DFT results

NaAg3Bi2O6 [C2/c] was studied in r2SCAN, where its E_form equals -0.9 eV per atom.
cesium strontium fluoride [Fd-3m] was studied in r2SCAN, where its magnetic moment per atom equals 0.0 μB per atom.